Mg at the Σ3(110) twist GB in bcc Mo, taking the place of molybdenum atoms, 2.37 solute atoms per square nanometre by r2SCAN + Landauer transport (remark: this method missed its lab check on pure metals' clean boundaries; the solute hardly binds there; the solute's site lies off the boundary plane; may not be converged) → impurity-induced excess boundary resistance (resistance × area) 0.184 fΩ m², resistance-area product 0.944 fΩ m², average electron reflection coefficient 52.2 %, Landauer G/A 0.5530 ×10¹⁵ S/m²